DFT results

1. tetragonal intermetallic Ta₄NiCo (space group I422, no. 97), +1% uniaxial strain parallel to [001]: EAM (force field) volume 15.6 Å³/atom
2. CaMgSe2 (space group C2/m): MACE-MPA-0 (machine-learned potential) bulk modulus 41 GPa
3. CaGeIn4S8 (space group R3m): SevenNet-0 (machine-learned potential) (remark: without LO-TO splitting) highest zone-center phonon 331 cm-1
4. HgZn4Te5 (space group R3m): r2SCAN+D4 volume 29.5 Å³/atom